Computed values

m-zirconium dioxide, Al incorporated on the Zr sublattice adjacent to interstitial H, charge -2, atom: O with 1 Al at 1.87 Å and 3 Zr at 2.19 to 2.31 Å, 1.9 Å from the defect by HSE06 ΔSCF on r²SCAN geometries (remark: such values missed their lab check) => oxygen 1s core-electron binding energy minus its value at the same site in the defect-free lattice -0.79 eV, O 1s XPS chemical shift vs. the mean of all oxygen sites in the defect-free crystal -0.54 eV
a-InGaZnO₄, O atom (neighbours Ga at 1.86 Å (which has 4 O), In at 2.15 Å (6 O), In at 2.16 Å (5 O); 2.57 Å from the defect) at interstitial H (charge -1; as H on metal; nearest metals Zn at 1.7 Å, Ga at 1.7 Å, Ga at 3.1 Å, In at 3.4 Å and In at 3.4 Å) by HSE06 ΔSCF on r²SCAN geometries (remark: not checked against measurements; a learned potential made the glass; usually not the lowest form at this charge; includes a lasting rearrangement of the glass; without the cell's charged background, about 0.2 eV higher per unit of positive charge) => ΔBE(O 1s) relative to the O mean in the defect-free film -0.41 eV
amorphous indium gallium oxide with an atomic In:Ga ratio of 1:2, O atom (neighbours Ga at 1.81 Å (which has 4 O), Ga at 1.87 Å (6 O), Ga at 1.93 Å (5 O)), defect-free, quenched sample 2 by r²SCAN ΔSCF (remark: not checked against measurements; a learned potential made the glass) => ΔBE(O 1s) relative to the O mean in the defect-free film 0.24 eV
model structure 3 for the SiO₂-on-Si(001) system, O atom (bonded to 2 Si at 1.62 to 1.65 Å with an angle of 132°; 3.1 Å from the defect's centre; 1.5 Å into the amorphous SiO2 from the interface) at a Si dangling bond (backed by three Si, a centre of the Pb family) (charge 0; spin moment 1 μB; 0.9 Å into the Si from the interface) in a stack by r²SCAN ΔSCF on HSE06 geometries (remark: atoms' shifts narrowly missed their lab check; one small model of the interface; the mean of any spin-split line) => O 1s CLS vs. the same atom with the defect absent -0.03 eV
a-In–Ga–Zn–O with cation ratio In:Ga:Zn = 1:1:2, O atom (neighbours Zn at 1.94 Å (which has 4 O), Zn at 2.10 Å (5 O), In at 2.18 Å (5 O), In at 2.30 Å (6 O)), defect-free, quenched sample 3 by r²SCAN ΔSCF (remark: not checked against measurements; a learned potential made the glass) => ΔBE(O 1s) relative to the O mean in the defect-free film -0.15 eV
amorphous SiO₂ surface at a coverage of 4.1 OH per nm², O atom (in a molecule with no bond to the surface; bonded to P; accepting 2 H bonds from O) of intact adsorbed BuPO3H2, coverage 0.69 per nm² by r²SCAN ΔSCF on r²SCAN+rVV10 geometries (remark: not checked against measurements; one small patch, and a learned potential made the glass; the surface is metastable, as it has a lower form) => core-level O 1s binding-energy shift (relative to O bonded to P in gaseous BuPO3H2) 0.45 eV, initial-state part of the O 1s shift (relative to O bonded to P in gaseous BuPO3H2) 1.33 eV, final-state (screening) part of the O 1s shift (relative to O bonded to P in gaseous BuPO3H2) -0.88 eV
surface-hydroxylated m-HfO₂(1̄11) (2.3 OH_t and 2.3 OH_br per nm²), O atom (in Cl3MoO; bonded to Mo) of the adsorbed product of the step O-H* + MoOCl4 → O-MoOCl3* + HCl, coverage 0.76 per nm² by HSE06 ΔSCF on r²SCAN+rVV10 geometries (remark: not checked against measurements; the product may have lower forms; less sure, as electrons probably drifted into a level that the hole pulls down) => EB(O 1s) − EB(O 1s, O bonded to Mo in MoOCl₄ gas) -2.99 eV
hydroxylated β-Ga2O3(010), with 5.8 terminal OH and 5.8 bridging OH per nm², O atom (in GaHO; bonded to H and Ga) of the adsorbed product of the step (O)2GaEt* + H2O → (O)2Ga(OH)* + C2H6 (earlier: GaEt3 binds at O-H and loses Et as C2H6, then the grafted group loses Et as C2H6 to another O-H), coverage 0.73 per nm² by HSE06 ΔSCF on r²SCAN+rVV10 geometries (remark: not checked against measurements; the product may have lower forms) => O 1s core-level shift with respect to O bound to 2 H atoms in gaseous H₂O -3.76 eV